Simulation summary

hydroxyl-terminated monoclinic HfO2(-111) with 2.3 terminal and 2.3 bridged OH per nm², band of the symmetric S-O stretch of O bonded to Hf and S (mixed with the skeletal bend at S bonded to C and three O; one mode per cell) at the reacting site after the step OH* + MeSO3H → O3SMe* + H2O, A_cell = 1.3 nm²
functional: rev-vdW-DF2
remark: such values missed their lab check in r2SCAN+rVV10; the product may have lower forms
wave number (harmonic): 987 cm-1

silicon-I, defect pair of a substitutional tellurium dopant and a substitutional sulfur dopant, charge +1, spin 1/2, about Cs symmetry, nucleus: Si with 1 S at 2.31 Å and 3 Si at 2.33 to 2.35 Å, with the most spin, mean of 2 alike
functional: r2SCAN on HSE06 geometries
remark: probably depends on the cell's size; sensitive to the k-mesh; the isotropic part lacks core polarization
²⁹Si Fermi contact term: -33.7 MHz
²⁹Si dipolar hyperfine coupling T (A∥ = a_iso + 2T): -9.14 MHz

gaseous SnMe3(iPr), name: isopropyltrimethyltin
functional: binary-encounter-Bethe (BEB) theory on G0W0 levels//ωB97X-D3(BJ)
remark: this method missed its lab check
total electron ionization (EI) cross-section maximum: 23.4 Å²

α-cristobalite SiO2(101) surface with 4.9 single silanol groups per nm², band of the antisymmetric Hf-Cl stretch of Cl bonded to Hf (one mode per cell) at the reacting site after the step Sn-O-H* + HfCl4 → Sn-O-HfCl3* + HCl (earlier: SnCl4 binds at O-H and loses Cl as HCl, then H2O replaces the grafted group's Cl with OH, releasing HCl (three times)), A_cell = 1.6 nm²
functional: r2SCAN+rVV10
remark: not checked against measurements; the product may have lower forms; less sure, as it couples to atoms that were held
infrared intensity I_⊥ (per cell, field perpendicular to the surface plane): 0.0 km/mol

4H-SiC (0001) bearing a single OH on each uppermost Si atom, ordered monolayer of the aminosilane C8H21NSi (O-H* + R-SiMe2(NMe2) → O-SiMe2R* + HNMe2, R = butyl), grafting density 2.44 molecules/nm², 1 per simulation cell
functional: optB88-vdW on rev-vdW-DF2 geometries
remark: this kind of calculation missed its lab check; on the hexagonally stacked one of this polytype's two terraces; such changes were mostly too negative; the uncoated slab has two close forms, which differ in work function
ΔWF upon coating (vacuum-level offset, band bending not included): -0.25 eV

V2AlC in P63/mmc, Be migration by the vacancy mechanism, on Al's site, paired with a vacancy of Al
functional: optB86b-vdW on r2SCAN geometries
remark: not checked against measurements; activation energies built on it missed their lab check
barrier to migration parallel to the (001) plane: 0.79 eV
highest saddle-point energy for solute jumps, relative to the most stable solute–vacancy pair: 0.73 eV

Si3N4, recoiling N atom, β-Si3N4 structure, on a threefold axis, bonded to 3 Si, 182-atom cell at 0 K, kicked about 3° off [-1010], 50° from pointing at a bonded neighbour, on a line that passes 1.3 Å from the Si atom 1.1 Å ahead
functional: r2SCAN molecular dynamics
remark: not checked against measurements
stored energy of the relaxed damage for a recoil energy of 18.8 eV: 6.24 eV

SnSSe/HfSe2 heterobilayer (SnSSe on top, ordered S-Sn-Se from the bottom) at the midpoint between the AbC AcB and AbC BaC stackings, stacking written from the bottom layer up, anion sites capitalized, lattice mismatch fully accommodated by strain
functional: HSE06-D3(BJ) on r2SCAN+rVV10 geometries
remark: not checked against measurements
ΔV (top vacuum − bottom vacuum): 294.2 mV

monoclinic zirconia, defect pair of a native oxygen interstitial and hafnium substituting for zirconium, charge -1, spin 1/2, about C1 symmetry, nucleus: Zr with 8 O at 2.06 to 2.37 Å, 2.35 Å from the atom with the most spin
functional: HSE06
remark: this charge is never the stable one; the isotropic part is numerically unsure by about 3 MHz; the isotropic part lacks core polarization
isotropic hyperfine parameter a for zirconium-91: 4.31 MHz

amorphous mixed oxide of indium, gallium and zinc in the atomic proportions 1:3:2, Ga atom (bonded to 5 O at 1.86 to 2.00 Å), melt-quench model no. 6, without defects
functional: HSE06 on r2SCAN geometries
remark: such values missed their lab check; a learned potential made the glass
C_Q (e²qQ/h) of ⁷¹Ga: -13.1 MHz

H⁺-releasing reaction of aqueous [As(C6H4O2)(OH)4]⁻ to [AsO3(C6H5O2)]²⁻ + H2O + H⁺, ligand, in any protonation state: catecholate
functional: DLPNO-CCSD(T)/CBS//B3LYP-D4 plus ωB97M-V/SMD solvation with no outer waters and a literature proton hydration energy
remark: the same calculation in ωB97M-V/SMD missed its lab check; the method's mean absolute error on like measurements is 4.4 log units
pKa value at 25 °C: 8.1

few-layer WSe2 (N = 6) with AbA BcB CaC BcB CaC AbA stacking, site order: bottom to top, uppercase = anion
functional: optB86b-vdW
remark: not checked against measurements; sensitive to the choice of valence shells
distance between neighboring atomic planes at the interface of layers 1 and 2 from the bottom: 3.197 Å
distance between neighboring atomic planes at the interface of layers 2 and 3 from the bottom: 3.197 Å
distance between neighboring atomic planes at the interface of layers 3 and 4 from the bottom: 3.198 Å
distance between neighboring atomic planes at the interface of layers 4 and 5 from the bottom: 3.198 Å
distance between neighboring atomic planes at the interface of layers 5 and 6 from the bottom: 3.198 Å

In-Zn-O in the amorphous phase (In:Zn at. ratio 2:1), Zn atom (bonded to 5 O at 1.92 to 2.27 Å), melt-quench model no. 4, without defects
functional: HSE06 on r2SCAN geometries
remark: such values missed their lab check; a learned potential made the glass
nuclear quadrupole coupling constant C_Q of ⁶⁷Zn: -25.7 MHz

monoclinic gallium oxide, defect pair of germanium substituting for gallium and iron substituting for gallium, lowest-energy configuration for each charge state
functional: r2SCAN
remark: the supercell may bias an open shell's anisotropy; not checked against measurements
rate of change of the formation energy with equibiaxial tensile strain in (001), charge +1, Fermi level at the top of the valence band: -16 meV/%
first derivative of the defect formation energy with respect to tensile strain, [100] uniaxial stress, q = +1, Fermi level pinned at the top of the valence band: -6 meV/%

protolysis reaction Co(CH2CHCH2)(CO)3(g) + (CH3)3CNH2(g) → Co((CH3)3CNH)(CO)3(g) + CH3CHCH2(g)
functional: transition-state theory with Eckart tunneling on ωB97M-V//ωB97X-D3(BJ)
remark: this method missed its lab check on rates; needs a change of spin, so may be far slower
log10 of the per-collision reaction efficiency for the triplet channel at 100 °C in the high-pressure limit: -22.1
log10 of the per-collision reaction efficiency for the triplet channel at 200 °C in the high-pressure limit: -18.6
log10 of the per-collision reaction efficiency for the triplet channel at 300 °C in the high-pressure limit: -16.2
log10 of the per-collision reaction efficiency for the triplet channel at 400 °C in the high-pressure limit: -14.4

anatase-phase TiO2/HfO2 superlattice with (100) interfaces, 3/1 SL, fully relaxed, P21/m, a, b, c as in undistorted anatase
functional: PBEsol
remark: the same calculation in PBEsol on the r2SCAN+rVV10 structure missed its lab check
electronic contribution to the permittivity along a: 6.18
high-frequency relative permittivity ε_∞ in the b direction: 5.99
high-frequency dielectric constant along c: 5.61

the reaction CHCHC* → CHC* + CH* on Al/Cu-terminated η2-CuAl(001) (axes b < c < a)
functional: rev-vdW-DF2
remark: this method missed its lab check; the surface itself rearranges; a much lower path may exist
forward activation barrier from the adsorbed reactant: 1.60 eV

silicon dangling bond with C_2O back-bonds near the interface of a SiO2 layer on 3C-SiC(001), 0.7 Å into the 3C-SiC from interface 1, total charge 0, reaction: Si• + H2 → Si-H + H
functional: r2SCAN
remark: one path at one site in one model; the end is hardly a minimum; the same calculation in HSE06 missed its lab check
activation energy of the reverse reaction: 0.02 eV
total-energy change from initial to final state: 0.67 eV

tungsten disulfide, PKA on the S sublattice, 2H, PKA with 3 W neighbours, 150 atoms, T = 0 K, r2SCAN+rVV10 lattice, direction [-1 0.04 0.96 0.42], 4° from the closest bond vector, passing 0.2 Å from the W atom 2.4 Å ahead, one run with E_PKA = 17.2 eV
functional: PBEsol on r2SCAN geometries
remark: not checked against measurements
trajectory's peak potential energy above that of the defect-free crystal: 14.74 eV

amorphous GeS2, one CH4 molecule, at one cell's bottleneck, centred 2.3 Å from the nearest atom of the undisturbed glass, closest contact H to S 2.63 Å, at the transition state
functional: r2SCAN+rVV10
remark: a learned potential made the glass; the top is approximate, as no saddle converged
net Bader charge on the molecule: -0.01 e
largest bond distance within the molecule: 1.091 Å
greatest distance moved by any atom of the glass: 1.00 Å
ΔE_strain of the amorphous host: 0.43 eV

single Ta atom adsorbed on Rh(111)
functional: PBEsol
remark: the same calculation in r2SCAN+rVV10 missed its lab check on metal adatoms
E_ad, free-atom reference (negative for exothermic adsorption): -8.699 eV

In-Ga-O in the amorphous phase (In:Ga at. ratio 1:2), Ga atom (bonded to 5 O; 2.89 Å from the defect) at interstitial H (charge +1; as a hydroxyl; nearest metals Ga at 2.5 Å, Ga at 2.6 Å, Ga at 2.8 Å, Ga at 2.9 Å and In at 3.1 Å)
functional: HSE06 on r2SCAN geometries
remark: such values missed their lab check; a learned potential made the glass; includes a lasting rearrangement of the glass
C_Q (e²qQ/h) of ⁷¹Ga: 11.6 MHz

Ca-doped InAs (F-43m, 6.25% of In sites substituted, 1.1×10²¹ cm⁻³), neutral dopants in a periodic supercell, lattice constants fixed at the undoped r2SCAN+rVV10 values, without SOC
functional: LAK on r2SCAN geometries
remark: not checked against measurements
valence band maximum relative to the Fermi level in the undoped crystal with the same hole density and a uniform neutralising background: 0.271 eV

solid Ti2(iPr-amd)2Cl6, crystal of discrete molecules packed in P21/c, 2 f.u. in the primitive cell
functional: rev-vdW-DF2
crystal density: 1.506 g/cm^3
lattice repeat distance along the unique axis: 10.563 Å
frequency of the lowest optical mode at the Γ point: 16 cm-1

amorphous mixed oxide of indium, gallium and zinc in the atomic proportions 1:2:1, Ga atom (bonded to 5 O; 3.12 Å from the defect) at interstitial H (charge +1; as a hydroxyl; nearest metals Ga at 2.5 Å, In at 2.7 Å, In at 3.0 Å, Zn at 3.0 Å and Ga at 3.1 Å)
functional: r2SCAN
remark: such values missed their lab check; a learned potential made the glass
C_Q (e²qQ/h) of ⁷¹Ga: -10.8 MHz
quadrupole asymmetry parameter η: 0.79

interfacial Re in the Cu(111)/Ti-TiN(111) coincidence interface (Ti-terminated TiN), 1 solute per 0.66 nm², 4:3 surface unit cell match, twist angle 30°, TiN strain -2.4% and -2.4%
functional: RPBE
remark: not checked against measurements; an idealized interface, with no sites tried inside the TiN
solute binding energy at the most stable site relative to a substitutional site in bulk Cu, negative if bound: -1.06 eV

first transition structure in the reaction where the OH⁻ anion cleaves the Si–N bond of Si(NH2)3–NH2 (a molecular model of silicon nitride) in water, 4 further explicit waters, etchant at 1 mol/L, associative path; at this point: Si-O forms
functional: B3LYP-D4/C-PCM
Si–N distance to the leaving group: 1.730 Å
imag. freq. (abs. value): 126 cm-1
silicon–oxygen separation along the forming bond: 2.554 Å
angle between the forming bond and the leaving-group bond: 80 deg

oxygen vacancy in low-density amorphous InGaZnO4 (5.24 g/cm³), no. of sampled sites that can trap electrons: 32, Fermi level position: CBM
functional: HSE06
remark: a learned potential made the glass; not checked against measurements
percentage of sites whose stable charge state is 0: 59 %
percentage of sites whose stable charge state is +2: 41 %

amorphous Ga-Zn oxide (Ga:Zn = 1:5), Zn atom (with a share of the trapped electrons; neighbours O at 1.94 and 2.19 Å; nearest metal Zn at 2.51 Å; 3.98 Å from the defect) at interstitial H (charge -1; as a hydroxyl; nearest metals Zn at 2.3 Å, Zn at 2.5 Å, Zn at 2.8 Å, Zn at 3.0 Å and Zn at 3.4 Å)
functional: HSE06 on r2SCAN geometries
remark: such values missed their lab check; a learned potential made the glass; metals trap two of the electrons, and in HSE06 such forms are almost never as stable as charge +1; includes a lasting rearrangement of the glass
nuclear quadrupole coupling constant C_Q of ⁶⁷Zn: 36.0 MHz
quadrupole asymmetry parameter η: 0.87

amorphous In-Zn oxide (In:Zn = 1:3), O atom (neighbours Zn at 1.91 Å (which has 3 O), Zn at 1.97 Å (4 O), Zn at 2.02 Å (4 O), Zn at 2.03 Å (4 O); 2.91 Å from the defect) at an O vacancy holding one H (charge +1; as H on metal; the missing O was bonded to 1 In and 3 Zn; nearest metals Zn at 1.8 Å, Zn at 2.0 Å, In at 2.4 Å, Zn at 2.5 Å and Zn at 3.0 Å)
functional: HSE06 ΔSCF on r2SCAN geometries
remark: not checked against measurements; a learned potential made the glass; without the cell's charged background, about 0.2 eV higher per unit of positive charge
O 1s core-level shift (CLS) from the mean O binding energy in the pristine film: 0.28 eV

B–O bond scission by F⁻(aq) in the BF2–OSi(OH)3 cluster model of borosilicate glass, 3 extra explicit H2O, [etchant] = 1 M, associative pathway
functional: LC-ωPBE-D3(BJ)/SMD//B3LYP-D4
remark: this method missed its lab check; no saddle was found, so a constrained structure stands in for it
ΔG‡(TS1) vs. separated reactants (B–O formation + H transfer, 25 °C): 14.2 kJ mol⁻¹

In-Zn-O in the amorphous phase (In:Zn at. ratio 1:1), O atom (bonded to 2 In and 2 Zn at 1.95 to 2.47 Å), melt-quench model no. 5, without defects
functional: r2SCAN
remark: such values missed their lab check; a learned potential made the glass
¹⁷O C_Q: 4.54 MHz
quadrupole asymmetry parameter η: 0.41